{"formula": "ordered Ba₀.₅Sr₀.₅O₂", "sg": "P1̄, #2", "case": "superlattice period 2 + 2", "xc": "DFT-PBEsol", "remark": "doubtful", "hole mass (harmonic mean over directions) [m_e]": 3.955}
{"formula": "KRbGd₂Se₂S₂", "sg": "P2/m, #10", "case": "superlattice period 1 + 1", "xc": "DFT-PBEsol", "hole mass (harmonic mean over directions) [m_e]": 0.413, "shear modulus (Hill average) [GPa]": 25.02, "Young's modulus (Hill average) [GPa]": 62.28, "highest zone-centre vibration of the computed cell [cm⁻¹]": 231.6, "largest spin moment on one atom [μB]": 6.931, "Poisson's ratio (Hill average)": 0.244}
{"formula": "Zn₂HfSnO₆", "sg": "R3, #146", "case": "superlattice period 2 + 2", "xc": "MS-B86bl", "hole mass (harmonic mean over directions) [m_e]": 2.478}
{"formula": "LiHg₂InSe₂S₂", "sg": "C2, #5", "case": "superlattice period 1 + 1", "xc": "AM05", "hole mass (harmonic mean over directions) [m_e]": 0.266}
{"formula": "ZrSnPt₂S₂Se₆", "sg": "Pm, #6", "case": "superlattice period 1 + 1", "xc": "r2SCAN+D3(BJ)", "hole mass (harmonic mean over directions) [m_e]": 0.590}
{"formula": "K₆OSeS", "sg": "P3m1, #156", "case": "superlattice period 1 + 1", "xc": "mTASK", "remark": "doubtful", "hole mass (harmonic mean over directions) [m_e]": 8.287}
{"formula": "Mg₂SiGeO₆", "sg": "Amm2, #38", "case": "superlattice period 2 + 2", "xc": "DFT (LDA)", "remark": "doubtful", "hole mass (harmonic mean over directions) [m_e]": 2.121}
{"formula": "RbKH2S2O6", "sg": "P-1", "case": "2 + 2 superlattice", "xc": "DFT-r2SCAN", "remark": "doubtful", "hole mass (harmonic mean over directions) [m_e]": 4.890}
{"formula": "LiLuPdGe", "sg": "F4̄3m, #216", "xc": "DFT-r2SCAN", "hole mass (harmonic mean over directions) [m_e]": 0.194}
{"formula": "ordered Mg₀.₅Zn₀.₅S", "sg": "P3m1, #156", "case": "superlattice period 2 + 2", "xc": "DFT-PBEsol", "hole mass (harmonic mean over directions) [m_e]": 0.536, "shear modulus (Hill average) [GPa]": 23.36, "Young's modulus (Hill average) [GPa]": 62.77, "Poisson's ratio (Hill average)": 0.344, "longitudinal speed of sound in a polycrystal [km/s]": 5.658, "transverse speed of sound in a polycrystal [km/s]": 2.761}
{"formula": "tetragonal BaWO₄", "xc": "DFT-PBEsol", "remark": "doubtful", "hole mass (harmonic mean over directions) [m_e]": 2.914}
{"formula": "Li₃AgH₄Se₂S₂", "sg": "P1, #1", "case": "superlattice period 1 + 1", "xc": "HSEsol", "hole mass (harmonic mean over directions) [m_e]": 0.813}
{"formula": "HfTiGe₂O₈", "sg": "P2/c, #13", "case": "superlattice period 2 + 2", "xc": "DFT-PBEsol", "remark": "doubtful", "hole mass (harmonic mean over directions) [m_e]": 2.863}
{"formula": "SbGaSe₂Te", "sg": "R3m, #160", "xc": "rev-vdW-DF2", "remark": "doubtful: the gap is so narrow that the bands may be inverted", "hole mass (harmonic mean over directions) [m_e]": 0.421}
{"formula": "Pb2HfZrO6", "sg": "Amm2", "case": "1 + 1 superlattice", "xc": "DFT-r2SCAN", "hole mass (harmonic mean over directions) [m_e]": 0.602}
{"formula": "AlInGa2As4", "sg": "Pc", "case": "2 + 2 superlattice", "xc": "DFT-PBEsol", "remark": "doubtful: the gap is so narrow that the bands may be inverted", "hole mass (harmonic mean over directions) [m_e]": 0.068}
{"formula": "HgCN2", "sg": "R-3m", "xc": "DFT-HSE06", "remark": "doubtful", "hole mass (harmonic mean over directions) [m_e]": 0.651}
{"formula": "wurtzite GaP", "sg": "P63mc", "xc": "DFT-HSE06", "hole mass (harmonic mean over directions) [m_e]": 0.281, "experiment": "GaP (F-43m): hole mass 0.5 m_e (298 K)"}
{"formula": "KInAs", "sg": "C2/m, #12", "xc": "DFT-PBEsol", "hole mass (harmonic mean over directions) [m_e]": 0.717}
{"formula": "PNBrCl", "sg": "Cm, #8", "case": "superlattice period 2 + 2", "xc": "rev-vdW-DF2", "hole mass (harmonic mean over directions) [m_e]": 2.532}
{"formula": "InBiV2O8", "sg": "I-4", "case": "1 + 1 superlattice", "xc": "DFT-r2SCAN", "hole mass (harmonic mean over directions) [m_e]": 3.608, "median energy of the optical transitions [eV]": 6.025}
{"formula": "ReGaSi", "sg": "P4/nmm, #129", "xc": "DFT-HSE06", "remark": "doubtful", "hole mass (harmonic mean over directions) [m_e]": 0.245}
{"formula": "Al₂NbVO₈", "sg": "Pmma, #51", "case": "superlattice period 2 + 2", "xc": "DFT (LDA)", "hole mass (harmonic mean over directions) [m_e]": 1.550}
{"formula": "AgAuP₂O₄", "sg": "Pm, #6", "case": "superlattice period 1 + 1", "xc": "r2SCAN+D3(BJ)", "remark": "doubtful", "hole mass (harmonic mean over directions) [m_e]": 0.223}